First-principles data

## GeHfSiTa (Pm, #6)
DFT-PBE results
density of electronic states g(E) within roughly 0.2 eV on either side of the Fermi level: 0.498 states/eV per atom

## Al2NiRu (P4/mmm, #123)
DFT-PBEsol results
density of electronic states g(E) within roughly 0.2 eV on either side of the Fermi level: 0.350 states/eV per atom
average electron speed at the Fermi level: 5.330 10⁵ m/s

## Pd2Si (P-62m)
DFT-PBEsol results
density of electronic states g(E) within roughly 0.2 eV on either side of the Fermi level: 0.224 states/eV per atom

## Mo4TaTiW2 (R-3m, #166)
DFT-PBE results
density of electronic states g(E) within roughly 0.2 eV on either side of the Fermi level: 0.612 states/eV per atom